Simulation summary

formula & symmetry & system & observed & method & remark & result \\
\hline
Zn2Hg2SeSTe2 & Pmm2 & - & - & PBE+D3(BJ) & - & volume 28.0 Å³ per atom \\
CuIn2AsS2 & I-4m2 & on the lattice of CuIn2SbS2 & - & GGA-PBE & - & calculated band gap 0.00 eV \\
zinc-blende mercury selenide & - & -2.4% biaxial strain in the (111) plane & unstrained HgSe (F-43m): band gap = 0.0 eV (zero-gap material) & r2SCANh & - & calculated band gap 0.00 eV \\
tungsten molybdenum sulfide WMoS4 & P-6m2 & +2.4% uniaxial strain along [11-20], other dimensions held & - & PBE+D3(BJ) & without LO-TO splitting & top optical phonon 461 cm⁻¹ \\
yttrium aluminum nitride Y2Al3N5 & R-3m & - & - & GGA-PBEsol & - & volume 10.7 Å³ per atom \\
zinc indium gallium telluride ZnInGaTe4 & C2 & +1.5% biaxial strain in the (001) plane & - & HSE06@PBE & - & calculated smallest direct gap 1.485 eV \\
hafnium titanium oxide HfTi3O8 & Immm & +2.25% biaxial strain in the (001) plane, other dimensions held & - & GLLB-SC & - & hole mass (harmonic mean over directions) 2.252 m_e \\
Y3Co6Sb5 & Pmmn & - & - & GGA-PBE & - & lattice constant a 4.231 Å; lattice constant b 12.55 Å; lattice constant c 9.820 Å \\
barium lead titanium oxide BaPbTi2O6 & Pmm2 & -1.5% biaxial strain in the (100) plane & - & AM05 & doubtful: it relaxed to a cell whose proportions differ from the given one's by over 8% & volume 12.6 Å³ per atom \\
lutetium titanium oxide Lu4Ti3O12 & R-3 & -3% biaxial strain in the (0001) plane & - & r²SCAN & - & lattice constant a 5.219 Å; lattice constant c 26.28 Å; density 8.320 g/cm³; mean distance to the nearest neighbour 1.969 Å; shortest distance from Ti to its first shell of neighbours 1.905 Å; longest distance from Ti to its first shell of neighbours 1.982 Å \\
FeReVO6 & P42nm & - & - & PBE+U & - & volume 11.3 Å³ per atom \\
GeO2 & Pccn & - & GeO2 (amorphous): formation enthalpy = -128.3 kcal/mol (298 K, glass) & r²SCAN & - & energy of formation -1.72 eV per atom \\
SnSSe & P3m1 & P3m1 order with 10% unlike pairs & - & r2SCAN+D3(BJ) & - & volume 24.6 Å³ per atom \\
indium gallium selenide InGaSe2 & I222 & +2% biaxial strain in the (001) plane, other dimensions held & - & GGA-PBE & - & mean distance to the nearest neighbour 2.723 Å; shortest distance from In to its first shell of neighbours 2.653 Å; longest distance from In to its first shell of neighbours 3.526 Å \\
CsB2C6 & Amm2 & - & - & PET-OMat-S (machine-learned potential) & without LO-TO splitting & top optical phonon 1337 cm⁻¹ \\
zinc silicate & I4/mmm & - & Zn2SiO4 (R-3): formation enthalpy = -1636.7 kJ/mol, or -2.4233 eV/atom (298 K) & MACE-MPA-0 (machine-learned potential) & - & energy of formation -1.73 eV per atom \\
W2In2BC & Amm2 & - & - & PET-MAD-S 1.6 (machine-learned potential) & - & volume 14.6 Å³ per atom \\
Ag & Fm-3m & - & density = 10.5 g/cm³ (pure), a = 4.085 Å & GGA-PBEsol & - & density 10.78 g/cm³; mean distance to the nearest neighbour 2.864 Å; lattice constant a 4.051 Å; mean distance from the Ag site to its 12 nearest neighbours 2.864 Å \\
antifluorite lithium selenide & - & - & - & r²SCAN & - & mean electron mass 0.37 electron masses \\
orthorhombic silicon diselenide & - & -1.5% biaxial strain in the (001) plane & - & PBEsol+D3 & doubtful: it relaxed to a cell whose proportions differ from the given one's by over 8% & lowest optical phonon at the zone centre (negative if imaginary) 72.77 cm⁻¹ \\
molybdenum chromium nitride Mo5CrN6 & C2/m & - & - & SevenNet-0 (machine-learned potential) & - & volume 10.0 Å³ per atom \\
thorium titanate & C2/c & +1% uniaxial strain along [010] & - & r²SCAN & - & longest distance from Ti to its first shell of neighbours 2.029 Å; mean transverse strain -0.332 % \\
sodium lithium niobium oxide NaLiNb2O6 & R3 & - & - & MACE-MPA-0 (machine-learned potential) & - & energy of formation -2.60 eV per atom \\
KCaZrBiO6 & F-43m & on the lattice of KCaZrNbO6 & - & GGA-PBEsol & - & lowest optical phonon at the zone centre (negative if imaginary) -221.6 cm⁻¹ \\
InGa2Al3P6 & Pm & +1.5% biaxial strain in the (010) plane, other dimensions held & - & GGA-PBE & - & hole mass (harmonic mean over directions) 0.307 m_e \\
LiAg4Sb2 & R-3m & - & - & PET-MAD-S 1.6 (machine-learned potential) & without LO-TO splitting & top optical phonon 248 cm⁻¹ \\
tantalum tungsten carbide Ta3W2C5 & I4/mmm & +1.6% biaxial strain in the (001) plane, other dimensions held & - & r²SCAN & - & density of states within about 0.2 eV of the Fermi level 0.372 states/eV per atom \\
La2TaAsO8 & Cm & -3% biaxial strain in the (001) plane & - & CHGNet 0.3.0 (machine-learned potential) & - & volume 13.0 Å³ per atom \\
BaLiAgGeSe4 & I-4 & +2% uniaxial strain along [001] & - & r²SCAN & doubtful & mean electronic relative permittivity 5.906; long-wavelength refractive index (mean over directions) 2.430 \\
Li2TaNbO6 & R3 & -1.2% uniaxial strain along [11-20] & - & PET-OMat-S+D3(BJ) (machine-learned potential) & - & volume 10.6 Å³ per atom \\
LuInSi2O7 & C2 & - & - & GGA-PBE & - & energy of formation -2.72 eV per atom \\
silver tantalum niobium oxide Ag2TaNbO6 & Fm-3m & - & - & SevenNet-l3i5 (machine-learned potential) & - & bulk modulus 201 GPa \\